Compound, Symmetry, Theory, Formation energy per atom [eV per atom]
BaPd2Sn, P63/mmc, r2SCAN, -0.73